DFT results

DFT (r2SCAN) predicts that ilmenite-type MgGeO3 has an ionisation energy of a hydrogen-like donor of 61.01 meV, a donor Bohr radius of 11.5 Å and a static relative permittivity εr screening a point charge of 10.2.